Computed values

Within r2SCAN+rVV10, a (10-17)-oriented rhombohedral Al$_2$N$_2$Ti$_3$ surface (R-3m, no. 166) is found to have a surface energy of 1.55 J/m².

a (0001)-oriented hexagonal Cu$_5$Pd surface (P-6m2, no. 187) was studied in DFT-PBE, where its surface energy equals 1.26 J/m².

a (0001)-oriented rhombohedral Ba$_2$Cu$_{13}$Sr$_2$ surface (R-3m, no. 166) was studied in DFT-PBE, where its work function equals 2.13 eV.

Within DFT-r2SCAN, monoclinic ordered FeAs$_{0.5}$P$_{0.5}$ (P2$_1$/c, no. 14) is found to have a formation energy of -0.26 eV per atom.

a (332)-oriented tetragonal As$_9$Ga$_8$Zn surface (I-4m2, no. 119) was studied in DFT-r2SCAN, where its surface energy equals 0.73 J/m².

the orthorhombic gold zirconium nitride AuZr<sub>3</sub>N<sub>2</sub> (150) surface (Cmcm, no. 63) was studied in DFT-r2SCAN, where its work function equals 3.11 eV.

Within DFT-r2SCAN, AgTa3O8 (C2/c) is found to have a magnetic moment of 0.00 μB per atom.

a (11-22)-oriented WC-type zirconium monotelluride surface was studied in r2SCAN+rVV10, where its work function equals 3.45 eV.

orthorhombic sodium hexafluoroplumbate (Immm, no. 71) was studied in r2SCAN+rVV10, where its energy above competing phases equals 10 meV/atom.

the cubic Zr-Mo-Rh compound Zr<sub>2</sub>MoRh (110) surface (Fm-3m, no. 225) was studied in r2SCAN+rVV10, where its work function equals 4.26 eV.

NbSeS (P-3m1) was studied in DFT-PBE, where its largest atomic moment equals 0.05 μB, its magnetisation equals 0.02 T, its size of the spin polarisation at Fermi level equals 12 % and its lead of parallel spins over the best other order equals 0.0 meV per magnetic atom.

Within r2SCAN+rVV10, monoclinic ClSeTi (P2$_1$/m, no. 11) is found to have a largest atomic moment of 0.71 μB, a magnetisation of 0.00 T, a size of the spin polarisation at Fermi level of 0.0 % and a lead of parallel spins over the best other order of -24 meV per magnetic atom.

Within DFT-r2SCAN, ilmenite-type magnesium metastannate is found to have a density of 5.62 g/cm³, an energy above competing phases of 9 meV/atom and a cohesive energy of 5.01 eV/atom.

Within DFT-r2SCAN, Si: silicon with 1 B and 1 C added, in charge state +1, structure 4c7b35 is found to have an energy from the start of -0.47 eV.

Cu3Pt/Ni/Cu(111), 150 °C was studied in PBE, where its lowest exchange energy with the second layer equals 0.11 eV, its CO adsorption energy equals -1.79 eV and its C-O stretch of atop CO equals 2055 cm⁻¹.

cubic lanthanum monosulfide (Pm-3m, no. 221) was studied in DFT-r2SCAN, where its largest atomic moment equals 0.29 μB, its magnetisation equals 0.15 T, its size of the spin polarisation at Fermi level equals 1 % and its lead of parallel spins over the best other order equals 21 meV per magnetic atom.